crystal; system; functional; remark; reaction free energy ΔG (T = 25 °C, p = 1 bar for each gas) [eV]; reaction free energy ΔG (T = 400 °C, p = 1 bar for each gas) [eV]; reaction free energy ΔG (T = 900 °C, p = 1 bar for each gas) [eV]
OSG (SiCOH) with a Si-CH2-Si to Si-O-Si ratio of 1:3 (Si32C16O48H32 cell); reaction Si-O + HF → Si-F + H-O of one molecule with one Si-O bond, at a typical Si–O–Si linkage of 144°, breaking bond 1.62 Å, target Si bonded to 4 O, leaving O to 2 Si; r2SCAN+rVV10; "this method missed its lab check on reaction energies; the glass is a bond-switching model"; 0.69; 1.26; 2.01
Si46N32C26H28 model of a-SiCN:H at 21 at% H; reaction Si-N + H2O → Si-OH + H-N of one molecule with one Si-N bond, one representative 1.81 Å bond, attacked Si coordinated by 3 N and 1 C, leaving N by 3 Si at 113° and 121° to that bond; r2SCAN+rVV10; "this method missed its lab check on reaction energies; the glass is a bond-switching model; other bonds change too; this glass's gap and easiest reactions may be those of defects"; 1.60; 2.26; 3.09